Calculated properties

Within r2SCAN, tetragonal MnCoAl2 (I4/mmm) is found to have a volumetric mass density of 5.56 g/cc, a formation energy with respect to competing phases of 80 meV/atom, an atomisation energy per atom of 4.14 eV per atom and a density of states at the Fermi level of 0.40 per eV per atom.
triclinic La16Ni7VO24F16 (P-1) (gap: own, wavelength: 589, thickness: 500) was studied in r2SCAN+U, where its computed offset of the absorption edge above E_g equals 1.95 eV, its computed Kane energy parameter of the lowest vertical band-to-band transition equals 0.00 eV, its RI at 589 nm equals 2.07 and its birefringence Δn at 589 nm equals 0.054.
Within LDA, hexagonal In2Ti8N7 (P-6m2) is found to have a volumetric mass density of 6.33 g/cc, a formation energy with respect to competing phases of 72 meV/atom and a density of states at the Fermi level of 0.32 per eV per atom.
Within r2SCAN, tetragonal SiB2S (I-42d) is found to have a ΔH_f of -0.05 eV per atom.
monoclinic Be2Ge2AsP3 (010) (Pc) (slab: large) was studied in the study of adsorption in HSE06 (starting from r2SCAN's structures), where its CO adsorption energy (HSE06) equals -0.65 eV.
Within r2SCAN, orthorhombic Er6Cu2Al (110) (Immm) is found to have a work function of 3.53 eV.
Cd4ZnS5 (R3m) was studied in HSE06, where its computed VBM–CBM gap equals 2.20 eV.
Within r2SCAN, monoclinic GdY17Ga6O36 (001) (Cm) is found to have a surface formation energy of 1.45 J/m2.